1. monoclinic ZrO2 in P21/c, Nb on Zr's site next to Si on Zr's site, charge -1, spin 1, about C1 symmetry, nucleus: O with 3 Zr at 2.13 to 2.25 Å and 1 Nb at 2.21 Å, 2.21 Å from the atom with the most spin: HSE06 ¹⁷O A-tensor eigenvalue of smallest magnitude -1.06 MHz, intermediate-magnitude principal value of the ¹⁷O hyperfine tensor 1.60 MHz, oxygen-17 hyperfine interaction tensor eigenvalue farthest from zero 4.70 MHz, A_iso^core(¹⁷O) 0.82 MHz
2. Si2N2O in Cmc21, Ni on Si's site, charge -2, spin 1, about C1 symmetry, nucleus: O with 1 Si at 1.57 Å and 1 Ni at 1.88 Å, 1.88 Å from the atom with the most spin: HSE06 ¹⁷O A-tensor eigenvalue of smallest magnitude -11.0 MHz, intermediate-magnitude principal value of the ¹⁷O hyperfine tensor -14.6 MHz, oxygen-17 hyperfine interaction tensor eigenvalue farthest from zero -20.0 MHz, A_iso^core(¹⁷O) 2.70 MHz
3. β-gallium oxide, substitutional Os on the Ga site (OsGa), charge +1, spin 1, on the Ga site with 6 O at a mean 2.00 Å, about Cs symmetry, nucleus: O with 2 Ga at 1.86 to 1.97 Å and 1 Os at 1.99 Å, 1.99 Å from the atom with the most spin, mean of 2 alike: HSE06 ¹⁷O A-tensor eigenvalue of smallest magnitude 1.44 MHz, intermediate-magnitude principal value of the ¹⁷O hyperfine tensor 2.76 MHz, oxygen-17 hyperfine interaction tensor eigenvalue farthest from zero -18.5 MHz, A_iso^core(¹⁷O) 4.71 MHz
4. monoclinic hafnium oxide, interstitial O next to substitutional Ti on the Hf site (O_i–Ti_Hf), charge +1, spin 1/2, about C1 symmetry, nucleus: O with 2 Hf at 2.05 to 2.07 Å and 1 Ti at 2.08 Å, 3.19 Å from the atom with the most spin: HSE06 ¹⁷O A-tensor eigenvalue of smallest magnitude -1.16 MHz, intermediate-magnitude principal value of the ¹⁷O hyperfine tensor -1.45 MHz, oxygen-17 hyperfine interaction tensor eigenvalue farthest from zero -8.87 MHz, A_iso^core(¹⁷O) 1.97 MHz
5. HZO (HfZrO4) in Pc, no. 7, substitutional Si on the Hf site next to substitutional Mg on the Hf site (SiHf–MgHf), polar orthorhombic phase, Hf and Zr in alternate (001) planes, charge -1, spin 1/2, about C1 symmetry, nucleus: O with 1 Hf at 2.04 Å, 1 Zr at 2.15 Å and 1 O at 2.34 Å, with the most spin: HSE06 (remark: this charge is never the stable one) ¹⁷O A-tensor eigenvalue of smallest magnitude 70.1 MHz, intermediate-magnitude principal value of the ¹⁷O hyperfine tensor 72.1 MHz, oxygen-17 hyperfine interaction tensor eigenvalue farthest from zero -276 MHz, A_iso^core(¹⁷O) 99.5 MHz
6. corundum (alumina), substitutional Zr on the Al site next to substitutional Mg on the Al site (ZrAl–MgAl), charge +1, spin 1/2, about C1 symmetry, nucleus: O with 4 Al at 1.89 to 2.07 Å, 2.37 Å from the atom with the most spin: HSE06 ¹⁷O A-tensor eigenvalue of smallest magnitude 11.4 MHz, intermediate-magnitude principal value of the ¹⁷O hyperfine tensor 11.6 MHz, oxygen-17 hyperfine interaction tensor eigenvalue farthest from zero -138 MHz, A_iso^core(¹⁷O) 41.8 MHz
7. hexagonal germanium dioxide, H interstitial next to substitutional F on the O site (H_i–F_O), charge +1, spin 1/2, about C1 symmetry, nucleus: O with 2 Ge at 1.77 to 1.78 Å, 2.42 Å from the atom with the most spin: HSE06 (remark: this charge is never the stable one) ¹⁷O A-tensor eigenvalue of smallest magnitude -151 MHz, intermediate-magnitude principal value of the ¹⁷O hyperfine tensor -151 MHz, oxygen-17 hyperfine interaction tensor eigenvalue farthest from zero -193 MHz, A_iso^core(¹⁷O) 8.61 MHz
8. magnesium oxide (MgO) in Fm-3m, no. 225, substitutional Ti on the Mg site next to substitutional B on the Mg site (TiMg–BMg), charge 0, spin 3/2, about C1 symmetry, nucleus: O with 4 Mg at 1.97 to 2.08 Å and 1 Ti at 2.08 Å, 2.08 Å from the atom with the most spin: HSE06 (remark: a state with opposed spins is lower; the ground state is unsure) ¹⁷O A-tensor eigenvalue of smallest magnitude -9.38 MHz, intermediate-magnitude principal value of the ¹⁷O hyperfine tensor -10.2 MHz, oxygen-17 hyperfine interaction tensor eigenvalue farthest from zero -17.9 MHz, A_iso^core(¹⁷O) 1.29 MHz